First-principles data

α-cristobalite SiO2(101) with 2.4 OSiMe3 and 2.4 OH per nm², etch step (*O)Si(CH3)3 + HF(g) + MeOH(g) → (*O)SiF(CH3)2 + CH3OH(g) + CH4(g) (HF replacing CH3, with MeOH as the proton's relay), 1.63 nm² cell / RPBE//r2SCAN+rVV10 (remark: not checked against measurements) / co-adsorption energy of both molecules before reaction (negative if bound) -0.30 eV / reaction energy (from the separated reactants to the separated products) -1.96 eV / reaction energy (from the separated reactants to the separated products, at the best site found) -2.23 eV / reaction energy (from the separated reactants to the adsorbed products, before desorption) -1.71 eV
Si3N4 (amorphous, surface NH2: 4.3 nm⁻², surface NH: 4.3 nm⁻²), etch step (*N)Si(OH)3 + H2O(g) + H2O(g) → *NH + H2O(g) + Si(OH)4(g) (H2O breaking the last Si-N back bond, with a second H2O as the proton's relay; once the site has reacted with 2 H2O), scission of the 1.71 Å bond at the Si with starting bonds Si-O 1.63, 1.64, 1.64 Å and Si-N 1.71 Å, in-plane cell area 1.16 nm² / HSE06-D3(BJ)//r2SCAN+rVV10 (remark: not checked against measurements; one patch of a glass that a learned potential made; one site of one small amorphous model; the surface is metastable, as it has a lower form) / co-adsorption energy of both molecules before reaction (negative if bound) -1.20 eV